Calculations on monolayer SnSe in the SnS structure (under +4% uniaxial strain along the armchair direction, zigzag lattice constant fixed, relaxed from a polar initial structure) with r2SCAN+rVV10 (remark: not checked against measurements) yield a shortest Sn–Se bond length for 5-coordinate Sn of 2.70 Å and a distance from 5-coordinate Sn to its farthest Se neighbor of 3.50 Å.